Calculated properties

- wurtzite AlP (P63mc), (11-20) surface, 9.6 Å film: GGA-PBEsol surface energy γ 0.91 J/m2
- BeNi (Pm-3m), (110) surface, 3.7 Å film: GGA-PBEsol D(E) averaged from about 0.2 eV below to about 0.2 eV above EF 0.394 states/eV per atom
- TiVSi2 (Pmmm), substitutional W on the vanadium site, doped with 25% tungsten: r²SCAN lattice constant a 3.430 Å, b-axis length 3.751 Å, unit-cell edge length c 4.288 Å, average distance from the impurity site to the 12 nearest atoms 2.738 Å, volume change per atom 1.684 %
- monoclinic NaOH (P2_1/m), (010) face, t_film = 15.2 Å: PBE+D4 CBM depth below vacuum 1.48 eV
- thortveitite-type Cd2V2O7, (110) face, t_film = 5.5 Å: PET-MAD-S 1.6 (machine-learned potential) surface energy γ 0.59 J/m2
- In3Ga2P3As2 (Cm), neutral In vacancy (next to 4 P), supercell size: 30 atoms, reference: pure elements: LAK (remark: doubtful: it includes the strain energy of another functional's geometry) defect formation enthalpy ΔHf 4.80 eV
- WMoSSe3 (P3m1), neutral Se vacancy (site 2 of 3), 24-atom cell, from the pure elements: PET-OMat-S+D3(BJ) (machine-learned potential) defect formation enthalpy ΔHf 3.29 eV
- rock-salt ScN (Fm-3m), (001) surface, 9.0 Å film: PET-OMat-S (machine-learned potential) surface energy γ 1.16 J/m2